HfSnSe2Te2 (Pm, no. 6), -2.4% (100) biaxial strain
functional: DFT (LDA)
near-Fermi-level density of states (DOS, window half-width ≈ 0.2 eV): 0.219 states/eV per atom

TiSi2C3 (P3m1)
functional: DFT-HSE06
calculated bandgap: 1.58 eV

defect chalcopyrite zinc aluminum selenide
functional: DFT-PBE
a-axis lattice constant: 5.627 Å
c: 10.98 Å
density ρ: 4.157 g/cm^3
mean NN distance: 2.434 Å
smallest first-neighbour distance of aluminum: 2.423 Å
distance from Al to its farthest first-shell neighbor: 2.427 Å
measured: a = 5.49, c = 10.8 Å (defect chalcopyrite, 298 K), density 4.37 g/cm³ (direct experimental density, not x-ray)

beta-HGaO2 (Pmn21), +2% biaxial strain in the (001) plane
functional: mBJ
calculated bandgap: 5.08 eV
measured: HGaO2 (α, Pnma): optical gap 5.27 eV (direct allowed transition, sol-gel dip-coated film on quartz, UV-VIS absorption)

AgAuPdSn (Pm, no. 6)
functional: vdW-DF-cx
ΔE_f: -0.20 eV per atom

PbFe2HfO6 (R32, no. 155)
functional: RPBE
remark: doubtful: it includes the strain energy of another functional's geometry
ΔE_f: -1.38 eV per atom

Sr2AlTaO6 (I4/m)
functional: PET-OMat-S (machine-learned potential)
volume per atom: 12.1 Å^3/atom

SnSi7C8 (P3m1, no. 156), +2.4% (0001) biaxial strain
functional: GFN1-xTB (tight binding)
hole eff. mass (directional harmonic avg.): 1.004 m₀
E_strained − E_unstrained: 19.40 meV per atom
half-trace of the in-plane stress tensor (compression negative): 10.78 GPa

Hg4CdTe5 (Imm2, no. 44)
functional: MACE-MPA-0+D3(BJ) (machine-learned potential)
ΔE_f: -0.15 eV per atom

Ag8VO6 (P63cm, no. 185)
functional: PBE+U
volume per atom: 15.7 Å^3/atom

W3Mo2 (C2/m, no. 12), +2% (010) biaxial strain
functional: DFT-PBEsol
calculated bandgap: 0.00 eV

AgCu2Al2 (R3m, no. 160)
functional: PET-OMat-S (machine-learned potential)
second-order elastic constant C44: 29.80 GPa
polycrystalline Poisson's ratio ν (Hill average): 0.370
longitudinal sound speed in the polycrystalline material: 4.734 km/s
polycrystalline shear wave velocity: 2.150 km/s
Debye temperature Θ_D from the average sound velocity: 295.5 K

Ga2NP (P3m1, no. 156)
functional: PBE+D3(BJ)
volume per atom: 16.1 Å^3/atom

Mg5HgO6 (Cmmm), at 5 GPa
functional: DFT-r2SCAN
near-Fermi-level density of states (DOS, window half-width ≈ 0.4 eV): 0.014 states/eV per atom

anti-Ruddlesden-Popper Ca4Sb2O (I4/mmm), -1% biaxial strain in the (001) plane
functional: PBE+D4
E_strained − E_unstrained: 1.827 meV per atom
half-trace of the in-plane stress tensor (compression negative): -1.215 GPa

Ir3AgCu4Al8 (Cm, no. 8), -1% (100) biaxial strain
functional: PET-OMAD-S (machine-learned potential)
E_strained − E_unstrained: 2.298 meV per atom
half-trace of the in-plane stress tensor (compression negative): -2.502 GPa

Sn7Si5 (P3m1, no. 156), at a pressure of 1 GPa
functional: GFN1-xTB (tight binding)
volume per atom: 27.5 Å^3/atom

Cs2AuInBr6 (Fm-3m), on the lattice of Rb2AuInBr6
functional: WC
calculated bandgap: 0.00 eV

β-HgS (F-43m), on the lattice of CdS
functional: optB88-vdW
longitudinal sound speed in the polycrystalline material: 3.210 km/s
polycrystalline shear wave velocity: 1.162 km/s
Debye temperature Θ_D from the average sound velocity: 132.3 K
measured: unstrained HgS (cinnabar, P3121): longitudinal speed of sound 2.4 km/s, transverse speed of sound 1.27 km/s; unstrained HgS (phase not stated): Debye temperature 152 K (calorimetric, extrapolated to 0 K)

Cd2SeTe (P3m1), -1.5% biaxial strain in the (0001) plane
functional: PET-OMat-S (machine-learned potential)
remark: without LO-TO splitting
highest optical phonon frequency at Γ: 165 cm-1

TaNb2W3 (C2/m, no. 12)
functional: DFT-r2SCAN
near-Fermi-level density of states (DOS, window half-width ≈ 0.4 eV): 0.685 states/eV per atom
ΔE relative to the Amm2 configuration: 0.429 meV per atom

anatase-type ZrO2 (I41/amd)
functional: rev-vdW-DF2
lowest zone-center optical phonon frequency (negative if imaginary): 150.7 cm-1

otavite (CdCO3) (R-3c)
functional: PBE+U
second-order elastic constant C33: 96.42 GPa
second-order elastic constant C44: 34.58 GPa
polycrystalline Poisson's ratio ν (Hill average): 0.346
longitudinal sound speed in the polycrystalline material: 5.501 km/s
polycrystalline shear wave velocity: 2.672 km/s
Debye temperature Θ_D from the average sound velocity: 391.3 K

RuAl2 (I4/mmm, no. 139), -0.5% axial strain in the [100] direction
functional: MACE-MPA-0 (machine-learned potential)
remark: without LO-TO splitting
highest optical phonon frequency at Γ: 420 cm-1

CuPt-ordered Ga2AsSb
functional: DFT-PBE
remark: without LO-TO splitting
highest optical phonon frequency at Γ: 242 cm-1

CGSe (Pmn21, no. 31), (100) biaxial strain, ε_∥ = +2%, ε_⊥ = 0
functional: DFT (LDA)
mean NN distance: 2.383 Å
smallest first-neighbour distance of gallium: 2.365 Å
distance from Ga to its farthest first-shell neighbor: 2.513 Å

Ba3ZrNbSnO9 (Amm2, no. 38)
functional: DFT-PBE
remark: doubtful
near-Fermi-level density of states (DOS, window half-width ≈ 0.4 eV): 0.224 states/eV per atom

LaGa3 (Pm-3m, no. 221)
functional: DFT-r2SCAN
maximum zone-centre phonon frequency ω_max of the modelled cell: 176.6 cm-1
polycrystalline Poisson's ratio ν (Hill average): 0.271
longitudinal sound speed in the polycrystalline material: 4.090 km/s
polycrystalline shear wave velocity: 2.294 km/s
Debye temperature Θ_D from the average sound velocity: 271.2 K

manganese aluminium boride MAB phase
functional: DFT-PBEsol
magnetic moment per atom: 0.14 μB/atom

HgZnTe2 (R3m, no. 160), (11-20) biaxial strain, ε_∥ = +3.6%, ε_⊥ = 0
functional: MACE-MPA-0 (machine-learned potential)
lowest zone-center optical phonon frequency (negative if imaginary): 34.36 cm-1

θ-Al2O3 (C2/m), -0.8% biaxial strain in the (001) plane
functional: HSE06@PBE
calculated minimum vertical band gap: 6.891 eV
measured: unstrained Al2O3 (hR10, R-3c): band gap 8.7 eV (ceramic, >99% purity)

AgCu7O4 (R-3m, no. 166)
functional: DFT-PBEsol
second-order elastic constant C33: 107.8 GPa
second-order elastic constant C44: 4.61 GPa
polycrystalline Poisson's ratio ν (Hill average): 0.480
longitudinal sound speed in the polycrystalline material: 4.324 km/s